Computed values

We ran r²SCAN+rVV10 on BiOCl in #166 and found that its magnetic moment is 0.00 μ_B/atom.
When MgSc6Hf(AsO4)8 in I-42m is calculated with DFT (r2SCAN), the calculated electronic band gap is 4.66 eV.